Calculated properties

* L12 CrPt3 (Pm-3m), Ag substituting for Cr, 1 in 8: HSE near-Fermi-level density of states (DOS, window half-width ≈ 0.4 eV) 0.769 states/eV per atom, degree of spin polarisation around E_F 25.51 %, maximum local spin moment 3.434 μ_B
* Ca2Pd3Sn2 (R3m): HSE near-Fermi-level density of states (DOS, window half-width ≈ 0.4 eV) 0.426 states/eV per atom